Relaxed structures from a DFT study of Al on Ga's site near the interface of amorphous Al2O3 on amorphous InGaZnO4

They can include metastable forms and reference structures, such as a clean host or a free molecule. Learned potentials proposed many of the starting structures, and made any amorphous part.

A periodic cell (Al53Ga19In20O158Zn20), relaxed in r2SCAN:
270
Lattice="11 0 0 0 11 0 0 0 25.6374" pbc="T T T"
O 7.577 9.476 0.226
O 0.281 9.911 0.247
Ga 8.297 3.747 0.322
In 2.571 3.94 0.501
Zn 6.936 0.244 0.678
Zn 3.552 0.531 0.683
O 5.709 7.182 0.667
Ga 5.693 5.295 1.086
O 8.966 5.323 1.104
In 3.578 7.506 1.084
O 1.39 7.711 1.136
In 9.413 9.081 1.063
O 5.85 3.218 1.181
In 10.948 6.135 1.175
O 3.838 5.38 1.316
O 3.085 2.193 1.646
O 9.08 2.655 1.615
Zn 10.984 2.883 1.649
O 3.347 9.799 1.594
O 0.405 0.961 1.751
Zn 1.47 9.632 1.849
O 0.931 4.462 2.184
O 5.821 0.274 2.345
O 9.649 7.531 2.543
O 8.805 10.581 2.485
Ga 5.803 2.103 2.58
O 6.391 5.542 2.874
Zn 8.446 5.802 2.967
Ga 10.378 0.289 3.107
O 4.298 7.686 3.097
Ga 2.845 2.009 3.442
Zn 8.855 2.858 3.521
O 0.41 9.713 3.507
In 4.278 9.865 3.49
O 1.059 6.702 3.714
O 7.164 2.065 3.83
O 4.598 2.664 3.899
Zn 4.993 4.677 3.989
Ga 1.338 4.857 3.978
Ga 10.741 7.966 3.982
In 7.39 10.905 4.15
O 2.905 0.341 4.156
O 9.351 4.536 4.263
Zn 2.88 7.104 4.287
In 6.034 7.311 4.306
O 1.627 2.987 4.362
O 10.101 1.448 4.507
O 6.033 9.377 4.46
O 3.206 5.169 4.572
O 7.929 6.881 5.011
O 2.964 8.817 5.144
Zn 1.608 10.172 5.053
Ga 5.713 2.404 5.518
O 6.176 4.21 5.541
O 8.765 10.049 5.514
Zn 0.121 2.928 5.667
O 10.658 8.108 5.782
O 0.847 4.887 5.902
O 6.599 0.883 5.963
In 8.277 4.97 5.973
O 5.052 6.808 6.133
In 2.788 4.033 6.392
In 9.764 0.528 6.529
O 4.136 2.318 6.596
In 8.673 8.217 6.616
Zn 0.289 6.514 6.744
O 0.817 10.724 6.74
O 9.711 2.617 7.039
In 3.87 8.27 6.959
Zn 2.737 0.911 7.109
O 1.489 2.505 7.18
O 4.14 10.378 7.32
Zn 5.651 5.38 7.381
O 9.406 6.27 7.383
O 1.74 7.655 7.621
In 6.352 10.806 7.687
O 7.425 4.427 7.811
O 7.026 8.791 7.799
Ga 0.789 9.263 7.898
O 3.992 4.504 8.04
O 8.432 0.391 8.195
In 8.069 2.546 8.526
Ga 4.392 2.705 8.566
O 10.115 8.952 8.633
O 6.059 1.875 8.655
In 0.231 3.031 8.798
Zn 8.546 5.515 9.038
O 3.317 1.151 9.117
O 4.189 8.308 9.066
Ga 3.864 10.197 9.229
O 5.931 6.102 9.274
O 1.936 9.743 9.346
O 10.94 1.084 9.511
Zn 2.194 7.596 9.6
O 9.431 3.798 9.652
In 6.306 8.136 9.661
O 5.689 10.383 9.817
O 1.662 3.913 9.999
Zn 1.641 0.504 10.106
Al 9.964 7.926 10.116
In 9.343 10.955 10.079
O 8.376 7.089 10.215
Ga 4.665 5.286 10.317
O 4.505 3.418 10.388
O 0.391 6.955 10.395
Zn 6.081 1.265 10.558
O 8.032 1.527 10.604
O 3.168 6.406 10.754
Ga 2.842 3.026 11.196
O 9.76 9.306 11.263
In 1.156 5.345 11.583
O 2.162 1.404 11.684
In 9.175 2.867 11.726
O 3.387 9.364 11.805
Zn 7.532 6.293 11.938
O 5.417 5.925 11.995
Ga 4.216 7.505 11.952
O 5.899 8.474 11.95
O 5.202 1.215 12.24
O 10.954 3.662 12.259
O 8.109 4.552 12.386
Zn 5.008 10.318 12.38
O 2.801 4.253 12.538
O 10.1 1.031 12.7
Ga 0.918 1.257 13.015
Ga 9.799 8.926 13.08
O 8.301 7.746 13.205
Ga 2.293 9.121 13.306
Zn 4.341 4.894 13.411
O 0.55 8.282 13.406
O 3.262 7.365 13.494
O 0.551 5.621 13.625
Ga 5.923 2.037 13.678
O 7.78 2.186 13.739
Ga 6.69 8.43 13.761
O 1.529 10.752 13.891
O 5.864 3.842 14.005
Al 7.743 4.069 14.043
Al 0.061 3.993 14.053
O 6.251 10.186 14.055
O 0.961 2.489 14.33
Al 0.646 6.987 14.636
O 9.487 9.937 14.567
In 9.308 1.071 14.758
O 9.429 3.797 14.829
O 7.466 5.586 15.028
O 3.115 9.24 15.096
O 5.735 7.609 15.216
O 4.126 5.7 15.331
Al 3.647 7.514 15.312
O 5.321 1.451 15.369
O 10.206 7.245 15.602
Al 1.943 10.444 15.633
O 1.976 6.779 15.727
Al 6.186 10.928 15.659
O 3.071 3.401 15.82
Al 5.826 5.693 15.815
Al 8.644 6.496 16.041
Al 9.827 8.985 16.04
Al 1.405 2.519 16.072
O 0.667 4.267 16.057
Al 2.453 5.052 16.071
O 7.831 0.31 16.207
O 2.248 0.998 16.306
O 8.185 8.254 16.347
Al 4.596 2.762 16.405
O 0.462 9.677 16.365
O 10.527 1.871 16.465
Al 9.814 3.573 16.654
O 5.744 4.105 16.767
O 5.53 9.754 16.789
Al 6.513 8.222 16.927
O 8.071 2.808 17.231
O 8.928 5.146 17.183
O 3.96 7.666 17.286
O 6.651 6.394 17.359
Al 7.28 4.324 17.616
O 2.729 10.167 17.702
Al 7.9 1.149 17.764
O 2.518 5.214 17.846
Al 4.189 9.313 17.844
O 4.296 1.939 17.924
Al 2.634 1.057 18.142
O 1.537 2.586 18.055
Al 0.982 9.589 18.079
Al 2.733 6.878 18.329
O 10.316 3.517 18.489
O 6.486 0.535 18.64
Al 10.882 1.793 18.637
Al 1.155 4.309 18.639
O 1.373 7.951 18.555
O 10.189 9.101 18.567
O 6.745 8.504 18.709
O 0.868 0.212 18.831
O 9.319 0.816 18.755
O 0.119 5.751 18.891
Al 7.203 6.79 19.141
Al 9.457 5.049 19.21
O 7.468 4.743 19.326
O 8.941 6.836 19.327
Al 10.695 7.444 19.274
Al 5.12 1.519 19.467
O 4.551 9.348 19.632
Al 9.476 10.306 19.66
Al 6.381 9.972 19.788
O 3.336 0.898 19.888
O 3.456 6.742 19.944
O 1.877 4.246 20.345
O 5.949 6.391 20.345
O 0.443 1.924 20.447
O 5.991 2.805 20.455
O 7.989 10.177 20.514
Al 0.971 0.207 20.72
Al 4.842 7.766 20.741
Al 6.156 4.627 20.786
O 5.566 0.356 20.876
O 9.771 4.71 20.942
O 2.066 9.764 20.854
Al 3.757 10.482 20.944
O 0.108 7.482 21.004
Al 2.949 5.477 21.059
O 10.441 10.378 21.09
Al 1.297 3.002 21.48
O 6.198 8.778 21.462
O 4.378 4.577 21.636
Al 6.596 1.66 21.822
Al 0.055 5.787 21.813
Al 1.664 8.177 21.776
O 3.613 8.237 22.012
Al 7.588 9.614 22.14
O 1.824 6.28 22.159
O 8.266 2.34 22.256
O 7.19 4.857 22.302
Al 8.875 4.195 22.392
O 1 0.478 22.537
O 2.693 2.461 22.503
O 0.433 3.975 22.643
O 3.867 10.934 22.76
Al 4.144 3.376 22.921
Al 10.608 10.246 22.877
O 6.98 0.1 23.009
O 9.058 9.078 22.996
O 5.612 2.404 23.13
O 9.785 5.942 23.091
Al 2.47 0.858 23.312
O 0.767 8.861 23.281
O 5.026 6.431 23.616
Al 4.145 7.901 23.64
Al 6.582 5.753 23.716
Al 5.346 10.823 23.746
Al 9.279 7.463 23.769
Al 8.707 1.725 23.878
O 10 0.531 24.195
O 9.313 3.542 24.213
O 7.581 7.161 24.201
Al 0.1 3.934 24.338
O 5.36 9.117 24.256
O 4.058 3.475 24.69
O 2.829 8.042 24.771
O 2.149 0.534 24.973
Al 5.714 2.645 25.025
Al 1.046 8.392 25.018
O 6.694 4.601 25.103
O 5.195 0.808 25.23
O 7.502 1.948 25.185
O 0.994 5.149 25.221
O 10.267 7.662 25.236
Al 6.56 8.217 25.209
O 0.585 2.576 25.354
Al 0.444 0.742 25.514

A periodic cell (Al53Ga19In20O158Zn20), relaxed in r2SCAN:
270
Lattice="11 0 0 0 11 0 0 0 25.6374" pbc="T T T"
O 7.592 9.484 0.237
Ga 8.297 3.743 0.327
O 0.288 9.919 0.255
In 2.579 3.947 0.508
Zn 6.922 0.246 0.668
Zn 3.565 0.533 0.683
O 5.718 7.188 0.66
Ga 5.705 5.302 1.091
O 8.981 5.32 1.092
In 3.59 7.515 1.088
O 1.401 7.716 1.131
In 9.425 9.088 1.086
O 5.872 3.222 1.186
In 10.96 6.138 1.164
O 3.849 5.388 1.319
O 3.099 2.196 1.641
O 9.076 2.652 1.626
O 3.362 9.797 1.589
Zn 10.98 2.886 1.657
O 0.409 0.966 1.765
Zn 1.487 9.635 1.85
O 0.939 4.463 2.177
O 5.812 0.277 2.322
O 9.676 7.519 2.544
O 8.836 10.558 2.545
Ga 5.824 2.096 2.58
O 6.415 5.551 2.874
Zn 8.466 5.788 2.958
Ga 10.41 0.289 3.144
O 4.34 7.698 3.098
Ga 2.874 2.007 3.439
Zn 8.871 2.835 3.54
O 0.441 9.706 3.511
In 4.322 9.877 3.477
O 1.105 6.702 3.703
O 7.174 2.041 3.845
O 4.624 2.665 3.899
Zn 5.022 4.68 3.993
Ga 1.363 4.855 3.969
Ga 10.777 7.951 3.977
O 2.937 0.339 4.151
In 7.458 10.909 4.226
O 1.649 2.983 4.349
O 9.355 4.527 4.255
Zn 2.923 7.106 4.294
In 6.077 7.328 4.313
O 10.108 1.436 4.548
O 6.076 9.398 4.46
O 3.231 5.166 4.565
O 7.964 6.898 5.032
Zn 1.644 10.16 5.045
O 3.012 8.82 5.148
Ga 5.745 2.396 5.521
O 6.201 4.205 5.54
O 8.806 10.071 5.625
Zn 0.133 2.895 5.652
O 10.705 8.094 5.773
O 0.857 4.869 5.883
O 6.665 0.909 6.023
In 8.296 4.977 5.969
O 5.081 6.801 6.125
In 2.802 4.023 6.37
O 4.152 2.311 6.579
In 9.813 0.511 6.686
Zn 0.325 6.498 6.736
In 8.737 8.215 6.671
O 0.878 10.714 6.745
In 3.922 8.273 6.963
Zn 2.763 0.891 7.089
O 9.73 2.616 7.067
O 1.508 2.5 7.169
O 4.194 10.375 7.334
Zn 5.667 5.373 7.375
O 9.444 6.235 7.373
O 1.8 7.623 7.607
In 6.413 10.814 7.743
O 7.438 4.432 7.811
O 7.035 8.786 7.805
Ga 0.83 9.222 7.866
O 3.999 4.502 8.03
O 8.464 0.395 8.356
In 8.07 2.557 8.536
Ga 4.387 2.703 8.544
O 10.152 8.845 8.529
O 6.054 1.888 8.651
In 0.246 3.054 8.774
Zn 8.556 5.535 9.024
O 3.325 1.151 9.098
O 4.215 8.302 9.081
Ga 3.882 10.19 9.234
O 5.943 6.096 9.275
O 1.954 9.728 9.331
O 10.947 1.08 9.426
O 9.457 3.837 9.648
Zn 2.203 7.588 9.592
In 6.325 8.136 9.66
O 5.683 10.402 9.873
Zn 1.645 0.515 10.038
O 1.658 3.932 10.003
Al 9.973 7.951 10.072
O 8.382 7.108 10.203
Ga 4.666 5.283 10.301
In 9.379 0.164 10.38
O 4.5 3.412 10.384
O 0.395 6.972 10.402
Zn 6.02 1.343 10.559
O 7.955 1.688 10.65
O 3.166 6.393 10.754
Ga 2.835 3.035 11.19
O 9.765 9.315 11.234
O 2.153 1.404 11.64
In 1.16 5.362 11.587
In 9.161 3.014 11.697
O 3.402 9.354 11.79
Zn 7.511 6.353 11.928
Ga 4.218 7.498 11.946
O 5.409 5.915 11.99
O 5.914 8.455 11.962
O 5.186 1.221 12.259
O 10.978 3.646 12.278
Zn 5.04 10.315 12.321
O 8.115 4.638 12.426
O 10.08 0.987 12.481
O 2.785 4.234 12.561
Ga 0.884 1.246 12.935
Ga 9.808 8.925 13.051
O 8.306 7.773 13.213
Ga 2.296 9.125 13.281
Zn 4.346 4.881 13.402
O 0.55 8.285 13.396
O 3.256 7.368 13.485
O 0.521 5.628 13.614
Ga 5.945 2.029 13.68
O 7.81 2.201 13.73
Ga 6.691 8.446 13.776
O 1.506 10.755 13.844
O 5.875 3.835 14
Al 0.054 3.997 14.076
Al 7.734 4.096 14.059
O 6.263 10.204 14.053
O 0.81 2.389 14.335
O 9.508 9.982 14.524
Al 0.635 6.993 14.625
In 9.322 1.101 14.747
O 9.411 3.813 14.844
O 7.451 5.607 15.04
O 3.089 9.248 15.082
O 5.724 7.623 15.219
O 4.119 5.703 15.32
Al 3.631 7.522 15.302
O 5.339 1.464 15.375
O 10.196 7.269 15.589
Al 1.913 10.457 15.591
O 1.966 6.776 15.713
Al 6.194 10.937 15.662
O 3.057 3.389 15.78
Al 5.813 5.72 15.824
O 0.673 4.26 15.989
Al 2.451 5.048 16.049
Al 8.638 6.516 16.041
Al 9.815 9.014 16.004
Al 1.383 2.509 16.058
O 7.844 0.321 16.203
O 2.231 0.996 16.29
O 8.175 8.283 16.324
Al 4.59 2.773 16.393
O 0.445 9.699 16.353
O 10.502 1.88 16.494
Al 9.781 3.577 16.665
O 5.728 4.126 16.769
O 5.524 9.766 16.787
Al 6.51 8.24 16.929
O 8.054 2.827 17.236
O 8.923 5.165 17.183
O 3.949 7.674 17.275
O 6.651 6.413 17.363
Al 7.266 4.348 17.619
O 2.723 10.178 17.707
Al 7.897 1.162 17.763
O 2.505 5.214 17.825
Al 4.179 9.321 17.84
O 4.284 1.952 17.913
O 1.53 2.598 18.035
Al 2.626 1.061 18.133
Al 0.976 9.603 18.068
Al 2.723 6.88 18.317
O 10.315 3.535 18.485
O 1.368 7.96 18.535
O 6.479 0.549 18.631
Al 10.875 1.804 18.629
O 10.192 9.117 18.576
Al 1.157 4.314 18.651
O 6.75 8.521 18.706
O 0.862 0.227 18.823
O 9.31 0.834 18.764
O 0.124 5.762 18.894
Al 7.205 6.808 19.148
Al 9.458 5.066 19.212
O 7.468 4.762 19.328
O 8.945 6.852 19.324
Al 10.699 7.459 19.272
Al 5.114 1.534 19.459
O 4.549 9.357 19.626
Al 9.475 10.322 19.663
Al 6.377 9.986 19.786
O 3.33 0.913 19.88
O 3.451 6.747 19.931
O 1.885 4.25 20.344
O 5.946 6.405 20.344
O 0.447 1.94 20.437
O 5.991 2.819 20.447
O 7.986 10.191 20.512
Al 0.971 0.221 20.715
Al 4.837 7.778 20.737
Al 6.155 4.64 20.789
O 2.066 9.776 20.85
O 5.561 0.371 20.867
O 9.772 4.724 20.942
Al 3.755 10.498 20.937
O 0.112 7.495 21.002
Al 2.951 5.489 21.058
O 10.44 10.397 21.093
Al 1.3 3.008 21.483
O 6.195 8.792 21.456
O 4.38 4.589 21.635
Al 6.598 1.673 21.817
Al 0.056 5.8 21.814
Al 1.665 8.189 21.777
O 3.611 8.24 22.01
Al 7.588 9.623 22.137
O 1.824 6.288 22.157
O 8.269 2.35 22.252
O 7.194 4.869 22.301
Al 8.879 4.205 22.394
O 1.004 0.496 22.531
O 2.698 2.473 22.507
O 0.432 3.982 22.641
O 3.867 10.941 22.754
Al 4.147 3.39 22.924
Al 10.611 10.261 22.878
O 6.979 0.111 23
O 9.059 9.088 22.993
O 5.617 2.42 23.124
O 9.788 5.955 23.091
Al 2.474 0.868 23.314
O 0.771 8.877 23.281
O 5.032 6.439 23.608
Al 4.153 7.909 23.638
Al 6.587 5.763 23.718
Al 5.348 10.831 23.737
Al 9.284 7.476 23.773
Al 8.714 1.735 23.875
O 10.005 0.539 24.194
O 9.317 3.548 24.21
O 7.586 7.171 24.202
Al 0.105 3.935 24.34
O 5.372 9.127 24.254
O 4.065 3.486 24.693
O 2.838 8.054 24.769
O 2.153 0.54 24.974
Al 5.721 2.657 25.024
Al 1.053 8.404 25.019
O 6.697 4.606 25.101
O 5.197 0.82 25.216
O 7.508 1.954 25.18
O 1.006 5.151 25.214
O 10.273 7.675 25.237
Al 6.571 8.229 25.213
O 0.582 2.578 25.361
Al 0.449 0.748 25.524

A periodic cell (Al53Ga19In20O158Zn20, charge -1, net moment 1 μB), relaxed in r2SCAN:
270
Lattice="11 0 0 0 11 0 0 0 25.6374" pbc="T T T"
O 7.587 9.49 0.202
O 0.294 9.923 0.225
Ga 8.3 3.768 0.317
In 2.571 3.951 0.498
O 5.709 7.189 0.645
Zn 6.972 0.263 0.697
Zn 3.567 0.544 0.69
Ga 5.694 5.301 1.081
O 8.966 5.346 1.09
In 3.579 7.52 1.081
O 1.393 7.725 1.124
In 9.421 9.094 1.052
O 5.849 3.229 1.167
In 10.953 6.148 1.181
O 3.839 5.394 1.294
O 3.088 2.206 1.642
O 9.088 2.674 1.599
O 3.348 9.808 1.584
O 0.406 0.97 1.735
Zn 10.991 2.893 1.65
Zn 1.47 9.645 1.846
O 0.944 4.473 2.169
O 5.816 0.293 2.332
O 8.791 10.616 2.437
O 9.65 7.55 2.531
Ga 5.797 2.122 2.575
O 6.391 5.546 2.859
Zn 8.445 5.823 2.966
Ga 10.367 0.301 3.089
O 4.29 7.694 3.089
Ga 2.84 2.026 3.442
Zn 8.859 2.877 3.512
O 0.401 9.729 3.495
In 4.266 9.874 3.493
O 1.05 6.714 3.693
O 7.166 2.087 3.813
O 4.593 2.682 3.894
Zn 4.992 4.696 3.992
Ga 1.332 4.869 3.976
Ga 10.735 7.98 3.98
O 2.895 0.354 4.146
In 7.378 10.923 4.129
O 9.372 4.555 4.245
O 1.61 3.001 4.346
Zn 2.871 7.116 4.286
In 6.03 7.319 4.302
O 6.03 9.385 4.442
O 10.098 1.469 4.48
O 3.202 5.183 4.569
O 7.935 6.881 4.985
O 2.956 8.832 5.138
Zn 1.597 10.189 5.053
Ga 5.705 2.425 5.516
O 6.179 4.227 5.534
O 8.768 10.056 5.465
Zn 0.124 2.954 5.667
O 10.66 8.128 5.781
O 6.569 0.887 5.936
O 0.851 4.914 5.9
In 8.296 4.971 5.966
O 5.05 6.822 6.131
In 2.79 4.078 6.415
In 9.758 0.547 6.485
O 4.133 2.352 6.601
In 8.655 8.229 6.582
O 0.814 10.748 6.745
Zn 0.284 6.535 6.755
O 9.707 2.643 7.021
In 3.862 8.285 6.959
Zn 2.731 0.935 7.106
O 1.491 2.535 7.18
O 4.131 10.398 7.321
Zn 5.667 5.401 7.375
O 9.402 6.296 7.381
O 1.733 7.676 7.632
In 6.338 10.825 7.674
O 7.426 4.441 7.805
O 7.028 8.815 7.79
Ga 0.789 9.288 7.906
O 8.424 0.411 8.148
O 4.009 4.532 8.067
In 8.075 2.558 8.515
Ga 4.397 2.718 8.571
O 6.061 1.883 8.651
O 10.12 8.99 8.674
In 0.23 3.052 8.796
Zn 8.543 5.533 9.031
O 3.308 1.177 9.12
O 4.187 8.324 9.069
Ga 3.857 10.218 9.231
O 5.951 6.123 9.274
O 1.936 9.766 9.359
O 10.919 1.128 9.569
Zn 2.203 7.618 9.607
O 9.428 3.815 9.652
In 6.315 8.159 9.655
O 5.675 10.4 9.835
O 1.676 3.917 10.004
In 9.336 10.911 10.004
Zn 1.629 0.531 10.109
Al 9.976 7.933 10.141
O 8.392 7.093 10.232
Ga 4.67 5.295 10.291
O 4.523 3.425 10.397
O 0.409 6.968 10.413
Zn 6.099 1.278 10.559
O 8.051 1.507 10.594
O 3.177 6.412 10.756
Ga 2.858 3.028 11.195
O 9.777 9.314 11.286
In 1.178 5.351 11.582
O 2.177 1.409 11.699
In 9.195 2.854 11.7
O 3.392 9.362 11.815
Zn 7.542 6.279 11.928
O 5.429 5.928 11.988
Ga 4.226 7.507 11.953
O 5.905 8.482 11.965
O 5.213 1.223 12.246
O 10.961 3.677 12.25
Zn 5.029 10.323 12.35
O 8.121 4.536 12.39
O 2.812 4.251 12.544
O 10.116 1.067 12.758
Ga 0.938 1.271 13.032
Ga 9.805 8.922 13.089
O 8.311 7.734 13.223
Ga 2.304 9.125 13.312
Zn 4.358 4.9 13.395
O 0.564 8.285 13.427
O 3.276 7.363 13.501
O 0.583 5.617 13.643
Ga 5.927 2.042 13.686
O 7.78 2.186 13.775
Ga 6.699 8.432 13.758
O 1.541 10.758 13.903
O 5.87 3.849 14.018
Al 0.066 3.993 14.031
Al 7.758 4.06 14.047
O 6.269 10.188 14.061
O 0.993 2.517 14.34
Al 0.665 6.987 14.647
O 9.496 9.931 14.579
In 9.315 1.068 14.77
O 9.451 3.808 14.836
O 7.48 5.575 15.038
O 3.124 9.239 15.107
O 5.748 7.606 15.221
O 4.135 5.699 15.338
Al 3.662 7.513 15.314
O 5.329 1.45 15.38
O 10.224 7.242 15.613
Al 1.952 10.446 15.638
O 1.991 6.782 15.745
Al 6.2 10.929 15.66
O 3.083 3.402 15.837
Al 5.836 5.684 15.812
Al 8.66 6.492 16.038
Al 9.839 8.981 16.046
Al 1.418 2.525 16.083
O 0.682 4.27 16.113
Al 2.47 5.054 16.081
O 7.843 0.307 16.219
O 2.255 0.999 16.314
Al 4.607 2.76 16.412
O 8.199 8.245 16.357
O 0.474 9.677 16.373
O 10.544 1.874 16.475
Al 9.839 3.582 16.657
O 5.753 4.101 16.776
O 5.544 9.755 16.79
Al 6.521 8.216 16.924
O 8.084 2.811 17.233
O 8.941 5.15 17.19
O 3.977 7.67 17.292
O 6.657 6.388 17.363
Al 7.293 4.327 17.615
O 2.741 10.169 17.712
Al 7.909 1.155 17.768
Al 4.204 9.317 17.844
O 4.304 1.937 17.932
O 2.542 5.218 17.856
Al 2.643 1.057 18.149
O 1.551 2.584 18.067
Al 0.995 9.591 18.085
Al 2.747 6.885 18.329
O 10.325 3.518 18.498
O 6.495 0.537 18.642
Al 10.892 1.797 18.637
Al 1.161 4.315 18.62
O 1.384 7.953 18.557
O 10.199 9.103 18.572
O 6.755 8.504 18.707
O 0.875 0.215 18.834
O 9.328 0.821 18.76
O 0.125 5.756 18.88
Al 7.212 6.79 19.139
Al 9.467 5.051 19.209
O 7.479 4.742 19.327
O 8.949 6.838 19.332
Al 10.703 7.445 19.272
Al 5.128 1.516 19.472
O 4.563 9.35 19.631
Al 9.487 10.311 19.662
Al 6.391 9.972 19.787
O 3.343 0.896 19.895
O 3.467 6.751 19.945
O 1.877 4.257 20.337
O 5.956 6.391 20.34
O 0.45 1.927 20.45
O 6.001 2.804 20.451
O 7.999 10.18 20.513
Al 0.982 0.212 20.722
Al 4.854 7.768 20.741
Al 6.164 4.627 20.78
O 2.07 9.765 20.845
O 5.576 0.355 20.875
O 9.783 4.712 20.941
Al 3.764 10.475 20.95
O 0.118 7.482 21
Al 2.957 5.481 21.051
O 10.45 10.386 21.092
Al 1.304 3.013 21.473
O 6.213 8.777 21.456
O 4.385 4.575 21.621
Al 6.605 1.66 21.822
Al 0.068 5.789 21.813
Al 1.671 8.182 21.773
O 3.625 8.261 22.005
Al 7.596 9.62 22.14
O 8.273 2.345 22.249
O 1.84 6.29 22.155
O 7.196 4.863 22.294
Al 8.879 4.204 22.389
O 1.016 0.478 22.536
O 2.701 2.467 22.492
O 0.452 3.992 22.64
O 3.877 10.942 22.759
Al 4.151 3.381 22.914
Al 10.617 10.253 22.879
O 6.985 0.104 23.003
O 9.067 9.085 22.991
O 5.619 2.411 23.122
O 9.79 5.951 23.082
Al 2.483 0.87 23.311
O 0.775 8.866 23.271
O 5.03 6.437 23.578
Al 4.153 7.908 23.633
Al 6.585 5.763 23.706
Al 9.284 7.47 23.765
Al 5.355 10.831 23.75
Al 8.719 1.741 23.876
O 10.008 0.544 24.183
O 9.321 3.555 24.197
O 7.583 7.171 24.186
O 5.368 9.122 24.246
Al 0.106 3.949 24.335
O 4.061 3.483 24.68
O 2.835 8.047 24.758
O 2.164 0.554 24.971
Al 5.719 2.65 25.02
Al 1.052 8.398 25.012
O 6.698 4.609 25.087
O 5.204 0.819 25.225
O 7.511 1.96 25.175
O 0.995 5.168 25.212
O 10.274 7.672 25.224
Al 6.569 8.229 25.203
O 0.59 2.588 25.342
Al 0.457 0.754 25.508
